According to PBEsol on HSE06 geometries, the Sc(Al)–Zr(Al) center in wurtzite AlN (charge -1, spin 1, about Cs symmetry, nucleus: N with 3 Al at 1.87 to 1.89 Å, 1 Sc at 2.13 Å and 1 Zr at 2.71 Å, 2.71 Å from the atom with the most spin) has an isotropic ¹⁴N hyperfine coupling a of -1.29 MHz, an axial ¹⁴N hyperfine coupling b (A∥ = a + 2b) of 0.57 MHz, a quadrupole coupling eQVzz/h of ¹⁴N of -1.19 MHz and a net spin on the atom (in its Voronoi cell) of 0.064 electrons.